[DFT (PBEsol)] fluorite cadmium difluoride in Fm-3m, cubic, -2.25% strain applied along the [111] axis: minimum optical phonon frequency ω_min at the Γ point (imaginary modes negative) = 209.3 1/cm
[DFT (PBEsol)] tetragonal Zr2AgAl in P4/mmm, tetragonal, +0.5% strain applied along the [110] axis: average Fermi velocity = 3.644 10⁵ m/s, strain energy = 0.106 meV/atom, uniaxial stress (+ tensile, − compressive) = 0.521 GPa